DFT results

Within DD-RSH-CAM, interstitial Mg in HfZrO4 [P21] (an ordered alloy) is found to have a distance from the Mg atom to its nearest neighbour, O (charge +2) of 1.88 Å, a distance from the Mg atom to its nearest neighbour, O (charge +1) of 1.90 Å and a distance from the Mg atom to its nearest neighbour, O (charge 0) of 1.87 Å.